Computed values

CH3CH2CH(ads) → CH3CH2C(ads) + H(ads) on Si-terminated C54-phase TiSi2(111) was studied in harmonic transition-state theory on r2SCAN+rVV10//rev-vdW-DF2 (remark: the same calculation in rev-vdW-DF2 missed its lab check on barriers), where its decadic logarithm of the forward rate coefficient in s⁻¹ at 200 °C equals 7.5, its decadic logarithm of the forward rate coefficient in s⁻¹ at 300 °C equals 8.5, its decadic logarithm of the forward rate coefficient in s⁻¹ at 400 °C equals 9.2 and its log10 kb (s⁻¹ per site, unit coverages) at 300 °C equals 8.4. Within DD-PBE0, oxygen vacancy in amorphous In–Ga–Zn–O (In:Ga:Zn = 2:3:1) (174-atom supercell, sample 1, EF at the CBM, referenced to ½O2) (remark: a learned potential made the glass; not checked against measurements) is found to have an E_f at the most stable site (q = +2) of 2.99 eV and an E_f at the most stable site (q = 0) of 2.59 eV. Within RPBE//r2SCAN+rVV10, the reaction Si3H8(g) + H* → SiH3* + Si2H6(g) (exchange with a surface group; the molecule's Si atom gives one of its own H atoms to the leaving group, and takes the surface's) at a surface Ge atom on H-covered Ge(001)-2×1 (2.56 nm² cell) (remark: not checked against measurements) is found to have a binding energy before reaction (negative if bound) of 0.42 eV, a reaction energy from separated reactants to separated products of -0.20 eV, an energy of reaction from isolated reactants to adsorbed products, before any product desorbs of 0.02 eV and an energy cost of desorbing the gaseous product from the surface of -0.22 eV. Within optB88-vdW//rev-vdW-DF2, CH3CH2I adsorbed on Pt(111) (remark: the same calculation in rev-vdW-DF2 missed its lab check) is found to have a ΔE_ads (negative for stable adsorption) of -1.19 eV and a formation energy w.r.t. CH4(g) + HI(g) + H2(g) of 0.01 eV. the Al–F scission step Al(CH3CH(CH2)CH3)F(a) → Al(CH3CH(CH2)CH3)(a) + F(a) on the γ-TiAl(110) slab with Al termination was studied in harmonic transition-state theory on RPBE//rev-vdW-DF2, where its decadic logarithm of the forward rate coefficient in s⁻¹ at 200 °C equals 9.4, its decadic logarithm of the forward rate coefficient in s⁻¹ at 300 °C equals 10.0, its decadic logarithm of the forward rate coefficient in s⁻¹ at 400 °C equals 10.5 and its log10 kb (s⁻¹ per site, unit coverages) at 300 °C equals 12.6. layered hexagonal (held flat) AlN with La on 16.7% of the cation sites (clamped to the wurtzite phase's (0001) plane at -1% biaxial strain, one quasi-random Al40La8N48 cell) was studied in HSE06 on r2SCAN+rVV10 geometries (remark: this method missed its lab check), where its theoretical bandgap (counting any defect levels) equals 2.76 eV. the Si–N bond-breaking reaction of Si(NH2)3-NH2 (a cluster representing silicon nitride) with F⁻ and NH4⁺ in water (associative alternative to the most favorable pathway found, 1 M etchant as a preformed complex, 3 added explicit waters) was studied in ωB97M-V/C-PCM//B3LYP-D4 (remark: this method missed its lab check; ωB97M-V's Si-N barriers are far below those from measured etch rates), where its activation free energy at 25 °C (largest rise from the reactants or any earlier minimum) equals 54.4 kJ mol⁻¹. Within rev-vdW-DF2, the polar AbA BcB configuration of parallel bilayer MoS2 (registry given bottom first, anions in caps, applied Ez = D/ε0 with z pointing up, frozen ions, vacuum potential offset is upper side minus lower side, applied ramp subtracted) (remark: not checked against measurements) is found to have an electrostatic potential jump at a displacement field of 2 V/nm of 2023.0 mV. Within DFT-r2SCAN, hydrogen as an impurity at the asymmetrical 52.2° (3 -4 0)//(2 -11 10) boundary (Σ = 75) in b.c.c. molybdenum (lowest-energy configuration found, 5.37 solute atoms/nm²) (remark: not checked against measurements; a lower structure may exist) is found to have an average E_seg per solute atom with respect to the preferred site in bulk Mo, negative if bound of -0.85 eV. Within r2SCAN on r2SCAN+rVV10 geometries, an N atom (in C10H24MoN3; bonded to C and Mo; one of 2 alike) of the adsorbed product of the step N-H* + Mo(NtBu)2(NMe2)2 → N-Mo(NtBu)2(NMe2)* + HNMe2 on β-Si3N4(0001) termination carrying 6.0 NH2 + 6.0 NH per nm² (surface coverage 0.67 nm⁻²) (remark: the product may have lower forms) is found to have an atoms-in-molecules (AIM) charge on N in the ground state of -1.19 e, a N Bader charge (core-hole state, incl. hole charge) of -1.10 e and a Bader electron gain ΔN of the adsorbate in response to core ionization (overestimates the transferred charge) of 0.22. the dissociation of POF into PO and F in the gas phase was studied in CCSD(T)//ωB97X-D3(BJ) (remark: not checked against measurements), where its dissociation energy at 0 K equals 5.59 eV. Ru in place of one N atom 0.8 Å below the N-terminated ε-TaN(10-11) surface (Ru relaxes off the site) was studied in BEEF-vdW on rescaled rev-vdW-DF2 geometries (remark: the same calculation in rev-vdW-DF2 missed its lab check on pure metals), where its substitution energy (Ru taken from solid Ru, N returned to gaseous NH3 minus 3/2 H2) equals 1.68 eV and its energy of segregation from the corresponding site 4.8 Å deep to this site (negative if favorable) equals -4.88 eV. oxygen-deficient ferroelectric o-phase Hf0.25Zr0.75O2 (Pca2_1), uncompensated, O-site vacancy fraction 4.69% (fully relaxed, single Zr24Hf8O61 SQS) was studied in r2SCAN+rVV10, where its theoretical density equals 7.115 g/cm3 and its effective IR-active phonon frequency equals 316 1/cm. Within ωB97M-V//ωB97X-D3(BJ), the reaction TeH(CH=CH2)(g) + e⁻ → TeH(g) + C2H3⁻(g) (remark: not checked against measurements) is found to have a thermochemical onset at 0 K of 1.85 eV. a free-standing (001) film of 8 cation layers cut from polar orthorhombic (Pca21) Hf0.5Zr0.5O2 (polar axis c, Hf and Zr in alternate planes, with 1 × (OH⁻ added on the positive face and H⁺ added on the negative face) per 26 Å² cell) was studied in LDA on r2SCAN+rVV10 geometries (remark: not checked against measurements; sensitive to the arrangement of H), where its vacuum level difference between the polar faces (positive minus negative) equals 0.27 eV. Within LAK ΔSCF on r2SCAN geometries, a metal with a share of the trapped electrons at an O vacancy (charge 0) in amorphous In-Ga-Zn oxide (In:Ga:Zn = 5:1:3) (remark: not checked against measurements; a learned potential made the glass; some sites may ionize in a larger cell; some sites aren't minima in HSE06) is found to have a mean In 3d binding energy of the 6 sites bound to 5 O minus that of all In atoms in the defect-free film of -0.41 eV. Within optB88-vdW//rev-vdW-DF2, C6* chain cleavage to CCCCC* and C* on Ir(111) (chain-C6: a chain of bare carbon atoms) (remark: the same calculation in rev-vdW-DF2 missed its lab check) is found to have an energy barrier for the surface reaction from the adsorbed initial state of 1.51 eV. Within HSE06 on r2SCAN geometries, a Ga atom (with a share of the trapped electrons; neighbours O at 1.86, 1.90 and 1.98 Å; nearest metal Ga at 2.40 Å; 2.73 Å from the defect) at interstitial H (charge -1; as a hydroxyl; nearest metals Ga at 2.5 Å, Ga at 2.5 Å, Ga at 2.6 Å, Ga at 2.7 Å and Ga at 2.7 Å) in a-Ga2O3 (remark: such values missed their lab check; a learned potential made the glass; metals trap two of the electrons, and in HSE06 such forms are almost never as stable as charge +1; includes a lasting rearrangement of the glass) is found to have a ⁷¹Ga C_Q of -32.7 MHz and a quadrupolar asymmetry of 0.70. Within DFT-r2SCAN, off-center C on Al's site in Al2Ca [Fd-3m] is found to have a ΔV_rel, 192-site supercell of -3.7 Å³, a distance from the point-defect atom to the closest aluminum atom of 2.02 Å, a distance of the C defect atom from the centre of its site of 1.20 Å and a Bader charge of the C defect atom of -2.90 e. The reaction AsH2C(CH3)3(g) → AsHC(CH3)3* + H* (dissociative adsorption; AsHC(CH3)3 goes to the In atom and H to the P atom) at two top atoms that surface each other across a trough (bare In and bare P) on pristine InP(110) (1.47 nm² supercell) was studied in transition-state theory on rev-vdW-DF2//r2SCAN+rVV10 (remark: r2SCAN+rVV10 missed its lab check on barriers), where its log10 of the rate constant (s⁻¹) for reaction from the adsorbed state at 400 °C equals 10.5, its log10 of the rate constant (s⁻¹) for reaction from the adsorbed state at 550 °C equals 10.9 and its log10 of the rate constant (s⁻¹) for reaction from the adsorbed state at 700 °C equals 11.2. Within RPBE on r2SCAN geometries, the recoil ejection of SiCl from the surface of Cl-covered Si(111) with one Cl adsorbed on each first-layer Si atom (kick 50° from the outward normal at a random open azimuth to the group SiCl as a whole, which has 3 Si-Si bonds to the surface and whose Si lies 2.06 Å below the highest atom, 1.15 nm² cell at 0 K) (remark: the same calculation in r2SCAN missed its lab check on differences between elements' cohesive energies) is found to have an energy to remove a neutral SiCl fragment to infinity without any relaxation of 5.08 eV. the aqueous equilibrium [Zn(SO4)(H2O)5] + SO4²⁻ ⇌ [Zn(SO4)2(H2O)4]²⁻ + H2O (ligand, in any protonation state: sulfate) was studied in PBE0-D3(BJ)/SMD//B3LYP-D4 with no outer waters (remark: the same calculation in ωB97M-V/SMD missed its lab check; the method's mean absolute error on like measurements is 8.8 log units), where its log stability constant (log₁₀ K) at 25 °C equals 7.8. Mg_Hf–Vac_O in m-HfO2 (charge -1, spin 1/2, on the O site with 3 Hf at a mean 2.08 Å, about C1 symmetry, nucleus: Hf with 7 O at 2.05 to 2.25 Å, 3.38 Å from the atom with the most spin) was studied in DD-PBE0 on HSE06 geometries (remark: hardly checked against measurements for such a metal; the orbital term is left out, and may be large; the isotropic part lacks core polarization), where its isotropic hyperfine coupling constant of ¹⁷⁷Hf equals 20.4 MHz and its dipolar ¹⁷⁷Hf hyperfine coupling constant T (A∥ = a_iso + 2T) equals 0.48 MHz. Within r2SCAN+rVV10, t-HfO2:Cr (P42/nmc) with 6.25% Cr on the cation sublattice and 1.56% charge-compensating V_O on the O sublattice (fully relaxed, single Hf30Cr2O63 SQS) (remark: the tetragonal cell is distorted, and is tetragonal only on average) is found to have a theoretical density of 10.084 g/cm3 and an effective IR-active phonon frequency of 164 1/cm.